Calculated properties

Al3Zr4 (P6/mmm); r2SCAN + Boltzmann transport (remark: this method missed its lab check); phonon-limited electrical resistivity along a at 295 K: 29.8 μΩ-cm; ρc(295 K), phonon-limited: 14.8 μΩ-cm; average electrical resistivity over crystal directions at 295 K, phonon scattering only: 22.2 μΩ-cm
free pair of neutral chromium and rhenium atoms, for the lowest-energy unrestricted determinant found; scalar-relativistic r2SCAN; difference between the numbers of majority- and minority-spin electrons at 0.7 Å: 1; difference between the numbers of majority- and minority-spin electrons at 0.8 Å: 1; difference between the numbers of majority- and minority-spin electrons at 0.9 Å: 1; difference between the numbers of majority- and minority-spin electrons at 1 Å: 1; difference between the numbers of majority- and minority-spin electrons at 1.1 Å: 1; difference between the numbers of majority- and minority-spin electrons at 1.2 Å: 1
m-hafnia, cadmium incorporated on the hafnium sublattice, μ_tot(q = +1) = 1 μB, μ_tot(q = 0) = 0 μB; HISS (remark: the same atoms are lower as another defect; the carrier changes its orbital on the way; the host also self-traps holes; from an extrapolated curve; such barriers missed their lab check, and real ones can be far lower); ΔEb for hole capture, q = 0 (classical, from potential energy curves along the configuration coordinate): 0.01 eV
amorphous oxide with a metal composition of In:Ga:Zn = 10:1:1, O atom (neighbours In at 2.11 Å (which has 5 O), In at 2.19 Å (6 O), In at 2.24 Å (5 O), In at 2.33 Å (6 O)), quenched sample no. 1, free of defects, convolved with a 1 eV broadening function, energies calibrated on the observed peak of ZnO; r2SCAN with half a core hole (remark: not checked against measurements; a learned potential made the glass); O K-edge XANES peak height (absolute cross section, peak 1 of 2): 1.11 Mb; O K-edge XANES peak height (absolute cross section, 2nd of 2 peaks): 1.00 Mb
missing O atom with 2 H atoms added, near the boundary of amorphous Al2O3 on amorphous In3GaZn2O8, distance from interface 1 into the amorphous Al2O3: 5.2 Å; HISS (remark: one site in one model; not checked against measurements); total detachment energy of 2 H to free atoms at unchanged charge state +1: 3.89 eV; total detachment energy of 2 H to free atoms at unchanged charge state 0: 5.65 eV
α-quartz silica, interstitial chromium (Cr_i) diffusion, path: the lowest for long-range travel along one line, charge 0; DFT-r2SCAN (remark: not checked against measurements); migration energy: 0.92 eV
one extra H2O molecule (intact or dissociated into two OH groups) in amorphous In-Ga-Zn-O (In:Ga:Zn = 1:3:6), at a site beside a void where it rests at charge 0 as two hydroxyls, with O bonded to Zn at 2.01 Å, Zn at 2.22 Å, In at 2.28 Å, and O bonded to Ga at 2.06 Å, In at 2.17 Å, In at 2.20 Å, Fermi level at the conduction band minimum, against water vapour; HISS (remark: a learned potential made the glass; not checked against measurements, and a related check on crystals missed; without dispersion; one site in one model); E_f (q = 0): -0.85 eV
a free-standing (210) film of 2 cation layers cut from brookite (Pbca) TiO2, indexed on a 9.2 × 5.4 × 5.1 Å cell, bare; PBEsol on r2SCAN+rVV10 geometries (remark: not checked against measurements); specific surface energy (mean of both faces): 0.7 J m-2; magnitude of the vacuum-level step across the film: 0.00 eV
gas-phase dissociative electron attachment e⁻ + YCl2(NEtMe) → YCl(NEtMe) + Cl⁻; ωB97M-V//ωB97X-D3(BJ) (remark: not checked against measurements); 0 K thermochemical limit for the reaction: 1.84 eV
amorphous In-Ga-Zn oxide (In:Ga:Zn = 4:1:1), In atom (bonded to 6 O at 2.07 to 2.30 Å), defect-free, quenched sample 4; r2SCAN with semicore states (remark: such values missed their lab check, which had only other elements; a learned potential made the glass); ¹¹⁵In quadrupole coupling C_Q (eQV_zz/h): 170 MHz
amorphous Ga-Zn oxide (Ga:Zn = 1:5), O atom (neighbours Zn at 1.89 Å (which has 2 O), Zn at 1.97 Å (4 O), Zn at 2.00 Å (4 O), Zn at 2.12 Å (4 O); 3.31 Å from the defect) at an O vacancy (charge +1; the missing O was bonded to 4 Zn; nearest metals Zn at 1.7 Å, Zn at 1.9 Å, Zn at 2.1 Å, Zn at 2.5 Å and Zn at 3.4 Å); HSE06 on r2SCAN geometries (remark: a learned potential made the glass; this form is never the stable one in HSE06); s contribution to the local spin moment in the PAW sphere: 0.005 electrons; np↑ − np↓ within the atomic PAW sphere: 0.069 electrons
Pb-doped, O-deficient anatase TiO2 (1 Pb_Ti + 1 V_O in 12 f.u.), space group P1, fully optimized lattice, most stable atomic arrangement found; r2SCAN+rVV10 (remark: not checked against measurements; the anatase cell is partly reconstructed); mean distance between titanium and its coordinating neighbours: 1.923 Å; ECoN(Ti): 5.4; mean distance between lead and its coordinating neighbours: 2.317 Å; ECoN(Pb): 3.8
3C-silicon carbide, lithium incorporated on the carbon sublattice, q = +3, Li relaxed off-site to a vacancy–interstitial-like geometry, no electron–phonon scattering, defect density 1e20 cm⁻³; HSE06 (partly with r2SCAN force constants) + T-matrix and Boltzmann transport (remark: the same calculation in r2SCAN missed its lab check on dopants that give free carriers; the defect's scattering is probably a little low; may not be converged in the phonon mesh; from a small supercell, whose images affect the defect strongly); lattice thermal conductivity κL at 300 K including only the force-constant perturbation of the defect: 214 W/(m K)
a free-standing (010) film of 6 cation layers cut from polar orthorhombic (Pca21) Hf0.5Zr0.5O2, polar axis c, Hf and Zr in alternate planes, with 2 × (O replaced by NH) on each face per 27 Å² cell; r2SCAN+rVV10 (remark: not checked against measurements); surface stress component parallel to the 5.06 Å lattice vector (positive = tensile): -5.66 N/m; surface stress σs perpendicular to the 5.06 Å cell vector (negative if compressive): -0.75 N/m; abs. shear surface stress (along the 5.06 Å cell axis): 0.86 N/m
the gas-phase reaction GeMe3Et → GeHMe3 + C2H4; r2SCAN-D4//PBE0-D3(BJ) (remark: not checked against measurements); ΔH‡_298K for a single step: 374.5 kJ mol⁻¹
gas-phase reaction SnMe(NH2)3 → SnMe(NH2)2 + NH2; CCSD(T)//PBE0-D3(BJ) (remark: not checked against measurements); bond dissociation enthalpy at 298 K: 314.5 kJ mol⁻¹
amorphous oxide with a metal composition of In:Ga:Zn = 2:3:1, O atom (bonded to 1 In and 2 Ga at 1.84 to 2.21 Å), non-defective cell, melt-quench realization 2; DFT-r2SCAN (remark: such values missed their lab check; a learned potential made the glass); ¹⁷O C_Q: 4.70 MHz; EFG asymmetry parameter η: 0.71
amorphous InGaZnO4 cooled from the melt at 270 K/ps, O atom (neighbours Ga at 1.81 Å (which has 4 O), In at 2.07 Å (6 O), In at 2.26 Å (6 O)), quenched sample no. 1, free of defects, convolved with a 1 eV broadening function, energies calibrated on the observed peak of ZnO; r2SCAN with half a core hole (remark: such values missed their lab check; a learned potential made the glass); oxygen K-edge XAS onset (0.25 Mb cross-section threshold): 531.58 eV; centre of gravity of the oxygen K-edge X-ray absorption spectrum over 528–548 eV: 538.73 eV; energy position of peak 1 of 3 in the O K-edge X-ray absorption near-edge structure: 533.3 eV; O K-edge absorption peak energy (2nd of 3 peaks): 537.0 eV; O K-edge XANES peak position (peak 3 of 3): 540.1 eV
the reaction Al(CH3CH(CH2)CH3)2(N(CH3)2)* → Al(CH3CH(CH2)CH3)(N(CH3)2)* + CH3CH(CH2)CH3* on Al-terminated γ-TiAl(110); r2SCAN+rVV10//rev-vdW-DF2 (remark: this method puts whole depositions too far uphill; the slab's lower magnetic state isn't used); ΔrE for separately adsorbed species: -0.28 eV
the gas-phase reaction SeHI → Se + HI; transition-state theory on CCSD(T)//PBE0-D3(BJ) (remark: not checked against measurements; the products need a change of spin); log10 k_uni (s⁻¹) in the high-pressure limit at 200 °C: -10.6; log10 k_uni (s⁻¹) in the high-pressure limit at 300 °C: -6.4; log10 k_uni (s⁻¹) in the high-pressure limit at 400 °C: -3.5
free pair of neutral lithium and argon atoms, lowest-lying electronic state obtained; scalar-relativistic r2SCAN; gap from the lowest to the next electron configuration found with the atoms 0.05 Å apart: 0.04 eV; gap from the lowest to the next electron configuration found with the atoms 0.07 Å apart: 0.01 eV; gap from the lowest to the next electron configuration found with the atoms 0.1 Å apart: 0.29 eV; gap from the lowest to the next electron configuration found with the atoms 0.125 Å apart: 0.04 eV; gap from the lowest to the next electron configuration found with the atoms 0.3 Å apart: 0.96 eV; gap from the lowest to the next electron configuration found with the atoms 0.35 Å apart: 0.71 eV
GaPdY (Pnma), r²SCAN meta-GGA geometry, axes labelled c, a, b from longest to shortest; r2SCAN + spin-orbit coupling + Boltzmann transport with a constant mean free path (remark: the same calculation in r2SCAN missed its lab check); low-field ordinary Hall constant at 295 K for a field applied along the a direction (positive if hole-like): -1.10 ×10⁻¹⁰ m³/C; ordinary low-field Hall coefficient RH for B ∥ b at 295 K (negative for electrons): -1.95 ×10⁻¹⁰ m³/C; RH (ordinary, B → 0, B ∥ c, T = 295 K, negative if electron-like): -0.205 ×10⁻¹⁰ m³/C; ordinary RH at 295 K (low-field limit, directional average, negative if electron-like): -1.08 ×10⁻¹⁰ m³/C
AlN(0001) surface (3/4 ML NH2 + 1/4 ML NH3 atop Al) bearing N-MoCl4* formed from N-H* and MoCl5 with release of HCl, reaction MoCl4* + H2 → MoHCl3* + HCl, A = 1.00 nm² per cell; HSE06-D3(BJ)//r2SCAN+rVV10 (remark: not checked against measurements; the polar slab has an unscreened field; the precursor's own reaction is doubtful); activation energy Ea referenced to the adsorbed state: 1.31 eV; energy of the transition state with respect to the separated reactants: 1.29 eV; reaction energy before product desorption, relative to the separated reactants: 0.52 eV; reaction energy including product desorption, relative to the separated reactants: 0.93 eV; energy required to desorb the gaseous product: 0.41 eV
Si substituting for Al at the Σ3 (111)[1-10] symmetric tilt grain boundary in IrAl with the CsCl structure, ground-state solute position, one solute per 0.62 nm² of boundary; DFT-r2SCAN; shortest Si–Ir interatomic distance involving the solute: 2.43 Å; shortest Si–Al interatomic distance involving the solute: 3.05 Å; Si solute charge from Bader analysis: 1.34 e; Voronoi volume of the Si solute: 14.5 Å3
transition state of the gas-phase oxidative addition MoCp2 + SiH2Cl2 → MoH(SiHCl2)Cp2, singlet-state reaction; ωB97X-D3(BJ) (remark: spin-contaminated); unsigned imaginary frequency νi: 227 1/cm; Hirshfeld group charge Q of the atoms originating from the first reactant: 0.08 e; magnitude of the net spin population on the first reactant's atoms: 0.08
amorphous oxide with a metal composition of In:Ga:Zn = 2:1:1, O atom (bonded to 3 In and 1 Zn; 2.73 Å from the defect) at interstitial H (charge -1; as H on metal; nearest metals In at 1.7 Å, Zn at 2.3 Å, Ga at 3.0 Å, In at 3.4 Å and In at 3.4 Å); DFT-r2SCAN (remark: not checked against measurements; a learned potential made the glass; usually not the lowest form at this charge; without the cell's charged background, about 0.2 eV higher per unit of positive charge; with the core hole its sign may differ); initial-state chemical shift of the O 1s binding energy from its mean in the defect-free film: -0.24 eV; initial-state O 1s core-level binding energy shift relative to the same atom in the defect-free structure: -0.12 eV
free pair of neutral hydrogen and tantalum atoms, for the lowest-energy unrestricted determinant found; scalar-relativistic r2SCAN; ⟨S²⟩ at 0.3 Å: 12; ⟨S²⟩ at 0.35 Å: 12; ⟨S²⟩ at 0.4 Å: 12; ⟨S²⟩ at 0.45 Å: 6.02; ⟨S²⟩ at 0.5 Å: 6.01; ⟨S²⟩ at 0.6 Å: 2.01
gas-phase dissociative ionization e⁻ + AlH2(OiPr) → AlH2 + OiPr⁺ (rearranged) + 2 e⁻; PBE0-D3(BJ)//ωB97X-D3(BJ) (remark: not checked against measurements); 0 K thermochemical limit for the reaction: 10.38 eV
(benzene)(1,3-cyclohexadiene)ruthenium adsorbed on bare α-MoO3(010), coverage 0.77 per nm², intact; r2SCAN+rVV10 (remark: the program warned about an electronic state; the gap nearly closes, so it's sensitive to the cell and method); net Bader charge of the adsorbate: 0.96 e; VL shift upon adsorption: -3.01 eV; absolute value of the Hirshfeld magnetic moment on the adsorbate: 1.00 μ_B
amorphous oxide with a metal composition of In:Ga:Zn = 1:1:4, Zn atom (bonded to 4 O at 1.91 to 2.04 Å) (the lower in coupling of 2 such), non-defective cell, melt-quench realization 3; LAK on r2SCAN geometries (remark: such values missed their lab check; a learned potential made the glass); ⁶⁷Zn NQCC (C_Q): 14.7 MHz
splitting of SiHN(CH3)2* into N(CH3)2* and SiH* on the NbSi2(10-12) surface with silicon as the outermost layer; RPBE//rev-vdW-DF2 (remark: the barrier may be too low, as DFT didn't follow the whole path); intrinsic activation energy of the surface step, from the adsorbed reactant: 0.25 eV
PtF2 adsorbed on Si-terminated PtSi(011) (axes b < a < c); detailed balance with unit sticking on optB88-vdW//rev-vdW-DF2 (remark: the same calculation in rev-vdW-DF2 missed its lab check on binding energies; some starts fell apart, so it may be short-lived); log₁₀ of the desorption rate coefficient in s⁻¹ at 200 °C: -20.8; log₁₀ of the desorption rate coefficient in s⁻¹ at 300 °C: -14.5; log₁₀ of the desorption rate coefficient in s⁻¹ at 400 °C: -10.1